Simulation summary

| crystal | symmetry | case | method | remark | result |
|---|---|---|---|---|---|
| ordered In₀.₅Ga₀.₅N | Cc, #9 | - | r2SCAN | - | a-axis length 6.763 Å; unit-cell parameter b 11.63 Å; lattice parameter c 5.429 Å |
| MgS | Pmmn | neutral S interstitial, 72-atom cell | r2SCAN | - | maximum host-atom displacement 0.515 Å |
| Na₄TlI₅ (010) | Immm, #71 | thickness t = 13.2 Å | PBEsol+D3 | doubtful: it includes the strain energy of another functional's geometry | surface energy σ 0.21 J m-2 |
| LaScCu₄ (101̄0) | P6/mmm, #191 | thickness t = 3.7 Å | rev-vdW-DF2 | - | E_vac − EF 4.47 eV |